{"compound": "MgTi3O6", "space_group": "R-3", "system": "(11-20) face, 7.7 Å thick", "method": "PBEsol", "surface energy [J m⁻²]": 1.3}
{"compound": "BaMg2Ge2", "space_group": "I4/mmm", "system": "(100) face, 9.2 Å thick", "method": "r²SCAN", "surface energy [J m⁻²]": 0.9}
{"compound": "ZrRhAu", "space_group": "I4mm", "system": "(100) face, 8.5 Å thick", "method": "HISS", "remark": "doubtful: it includes the strain energy of another functional's geometry", "surface energy [J m⁻²]": 2.1}
{"compound": "ZrV2Ga4", "space_group": "I4/mmm", "system": "(101) surface, 12.0 Å film", "method": "OFR2", "remark": "doubtful: it includes the strain energy of another functional's geometry", "surface energy [J m⁻²]": 1.6}
{"compound": "Hf2NbGa", "space_group": "P4/mmm", "system": "(110) face, 7.3 Å thick", "method": "r²SCAN", "surface energy [J m⁻²]": 1.9}
{"compound": "BeZnSe2", "space_group": "Pmn21", "system": "(110) face, 10.2 Å thick", "method": "r2SCAN+rVV10", "remark": "doubtful: it includes the strain energy of another functional's geometry", "surface energy [J m⁻²]": 1.1}
{"compound": "Rb2LiCrBr6", "space_group": "P-3m1", "system": "(10-10) face, 12.6 Å thick", "method": "r2SCAN+rVV10", "surface energy [J m⁻²]": 0.2}
{"compound": "Ti3C", "space_group": "Immm", "system": "(010) face, 12.5 Å thick", "method": "BLYP", "remark": "doubtful: it includes the strain energy of another functional's geometry", "surface energy [J m⁻²]": 1.5}
{"compound": "ordered In0.8Al0.2P", "space_group": "I-4m2", "system": "(100) face, 6.1 Å thick", "method": "LDA", "surface energy [J m⁻²]": 0.9}
{"compound": "Sc2Pd2Sn", "space_group": "P4/mbm", "system": "(100) face, 3.7 Å thick", "method": "r²SCAN", "surface energy [J m⁻²]": 1.4}
{"compound": "CaCl2-type platinum dioxide", "system": "(100) face, 13.4 Å thick", "method": "HSE06", "remark": "doubtful: it includes the strain energy of another functional's geometry", "surface energy [J m⁻²]": 2.1}
{"compound": "Mn2Fe5Co", "space_group": "I4mm", "system": "(100) face, 3.9 Å thick", "method": "PET-OMat-S (machine-learned potential)", "surface energy [J m⁻²]": 2.5}